Computed values

bare β-Ga2O3(010), surface Ga atom (bonded to 3 O, and to Cl of the adsorbate; 0.1 Å below the adsorbate-free surface's top heavy atom; Ga-O 1.76 to 1.87 Å, Ga-adsorbate Cl 2.41 Å; one of 2 alike) beside reacted SiHCl3 (split into Cl2HSi (on Ga and O) and Cl (on Ga)), coverage 0.73 per nm²; HSE06 ΔSCF on r2SCAN+rVV10 geometries (remark: its lab check passed, but had no case like this; the surface is metastable, as it has a lower form; other products may be lower); ΔBE(Ga 2p3/2) vs. the substrate peak: 0.17 eV
bare, unpassivated (10-10) GaN, surface Ga atom (bonded to 3 N, and to N of the adsorbate; level with the adsorbate-free surface's top heavy atom; Ga-N 1.92 to 1.96 Å, Ga-adsorbate N 1.96 Å) beside intact adsorbed Ti(NMe2)4, surface coverage 1.01 nm⁻²; r2SCAN ΔSCF on r2SCAN+rVV10 geometries (remark: its lab check passed, but had no case like this; partly dissociated, with a bond stretched by over 18%); ΔBE(Ga 2p3/2) vs. the substrate peak: 0.39 eV; initial-state component of the Ga 2p3/2 binding energy shift with respect to the substrate line: 0.37 eV; screening component of the substrate-referenced gallium 2p3/2 binding-energy shift: 0.02 eV